Simulation summary

As5Ga2In4P in C2, point defect Pb_In (next to 3 As and 1 P), 1 in every 12 substituted
functional: DFT-LDA
remark: doubtful: it includes the strain energy of another functional's geometry
ΔE_sub: 1.2 eV